DFT results

vitreous CaMgSi$_{2}$O$_{6}$, reaction Si-O + H2O → Si-OH + H-O of one molecule with one Si-O bond, for the bond with the lowest-lying transition state identified by r2SCAN on r2SCAN+rVV10 geometries (remark: barely checked against measurements; a learned potential made the glass; probably about 0.2 eV too low, to judge by coupled cluster on molecules; the search is unsure in glasses with a metal; includes the molecule's move from another atom, where it may react more easily) → activation energy E$_{a}$ from the lowest-energy pre-reaction state at the bond 0.40 eV
gas-phase reaction Hhfac → CF3C(OH)CHCO + CF3, Hhfac: hexafluoroacetylacetone (enol), hfac: hexafluoroacetylacetonate by a collision-limit estimate on ωB97M(2)//PBE0-D3(BJ) with Lindemann falloff (remark: not checked against measurements) → log10 of the upper limit to the rate constant in s⁻¹ at 300 °C in 100 Pa of N$_{2}$ -13.7
the reaction Co(acac)3* → Co(CH3C(O)CHC(CH2)O)(acac)2* + H* on Co/Si-terminated CoSi(100), acac: acetylacetonate by RPBE//rev-vdW-DF2 → TS energy vs. gas-phase reactant 1.80 eV
elementary step *AlH$_{3}$F + *RuOF$_{3}$ → *RuHOF$_{3}$ + *AlH$_{2}$F on the Ru(0001) surface by RPBE//rev-vdW-DF2 (remark: this method puts whole depositions too far uphill) → ΔE$_{rxn}$ (species adsorbed separately) 0.55 eV
gaseous Zr(NMe2)4(NH3) by PBE0-D3(BJ) → r$_{min}$(Zr–N), centre to ligand 2.065 Å, d$_{max}$(Zr-N), center to ligand 2.551 Å, q(Zr) of the central atom, IAO 1.39 e, q$_{Bader}$(Zr), central atom 2.43 e
gaseous Ru(CO)(NH3)⁻, doublet, anion of: ammine(carbonyl)ruthenium by ωB97X-D3(BJ) → R_Ru–C 1.783 Å, R_Ru–N 2.204 Å, C–Ru–N interatomic angle 179 °
gas-phase electron-impact dissociative ionization TaCl$_{3}$(OH) + e⁻ → OH⁺ + TaCl$_{3}$ + 2e⁻ by r2SCAN-D4//ωB97X-D3(BJ) (remark: not checked against measurements; a ground state's spin is unsure) → thermochemical threshold at 0 K 17.88 eV
the gas-phase dissociative ionization e⁻ + PH(SiH3) → P(SiH3)⁺ (rearranged) + H + 2 e⁻ by r2SCAN-D4//ωB97X-D3(BJ) (remark: not checked against measurements) → thermochemical threshold at 0 K 11.31 eV